Compound  Space group  Case  Functional  Remark  Result  measured
TiSi2TaC4  P3m1  neutral Ta vacancy (V(Ta)), 32 atoms per supercell  PBE  -  near-Fermi-level density of states (DOS, window half-width ≈ 0.4 eV) 0.177 states/eV per atom  -
Sn3PtSe8  C2/m  sheet, 1 layer  HSE06@PBE  -  VBM depth below vacuum 6.22 eV  -
Rb6PAs(11-20) surface  P-6m2  6.1-Å-thick slab  PBE  -  VBM depth below vacuum 1.98 eV  -
WO3  Pm-3m  neutral O vacancy, 32-atom cell  PBEsol  doubtful: the moment doesn't fit the electron count, so bands are partly filled on this k-mesh  M_tot per cell 0.659 μB; maximum atom-resolved spin moment 0.122 μB  -
hcp lanthanum(0001) surface  P63/mmc  8.9-Å-thick slab  r2SCAN  -  vacuum work function 3.14 eV  La (phase not stated): work function = 3.3 eV (thermionic)
Ca4P2O  I4/mmm  (100) surface, 8.9 Å film  HSE06  -  calculated lowest direct bandgap 1.326 eV  -
Zn3Hg2S5  P1  neutral Hg-on-S antisite defect (Hg(S)) (site 2 of 5), vs. pure elements, 30 atoms/cell  WC  doubtful: it includes the strain energy of another functional's geometry  defect formation enthalpy ΔH_f 5.27 eV  -
TaSiC2  P3m1  Ga substituting for Si (site 3 of 3), 1 in 9  PET-MAD-S 1.6 (machine-learned potential)  -  substitutional energy 0.77 eV  -
WSSe  R3m  two-dimensional (2D) nanosheet, 3 layers thick  HSE06  doubtful  E_vac − E_CBM 5.23 eV  -
ZnMgO2  -  (110) slab, film thickness ~8 Å, {100}-oriented with respect to the parent cubic axes, Hg in place of the outermost Zn  PBE+D3  -  vacuum work function 3.84 eV  -
gallium(II) sulfide (GaS)  -  As-for-S substitution (As(S)) in a sheet, +1.2% in-plane biaxial strain, 5.56% As doping  HSE03  -  calculated width of the largest electronic gap close to E_F 1.783 eV; calculated energy gap between occupied and unoccupied states 0.654 eV; M_tot per cell 1 μB; maximum atom-resolved spin moment 0.259 μB  -
Ni7Co2FeMn2  Pm  -  r2SCAN  -  ρ_calc 8.611 g/cc; average nearest-neighbor distance 2.475 Å; cell length a 5.015 Å; b 3.553 Å; c 7.912 Å; β (conventional cell) 108.2 degrees  -
GeSi5N8  I-4  Sb-for-Si substitution (Sb(Si)) (site 2 of 2), site fraction 1/10  PBE  -  M_tot per cell 0.935 μB; maximum atom-resolved spin moment 0.152 μB  -
ZnCdTe2  P3m1  -  PBE  -  cell length a 4.513 Å; c 7.462 Å  -
B1 barium selenide(0 0 1) surface  -  6.6-Å-thick slab  PBE+rVV10L  doubtful: it includes the strain energy of another functional's geometry  surface energy σ 0.37 J/m²  -
MoW2N3  R32  -  PET-MAD-S 1.6 (machine-learned potential)  -  heat of formation -0.27 eV per atom  -